RbZnScSe3 (#63)
functional: r²SCAN+rVV10
electron DOS effective mass: 1.9 m_e
effective DOS N_c (T = 300 K): 6.7e+19 per cm³
energy distance from the lowest conduction band to the next: 0.04 eV
effective mass of holes: 0.56 m_e
density of states effective mass of holes: 0.95 m_e
effective density of states in the valence band at 300 K: 2.3e+19 per cm³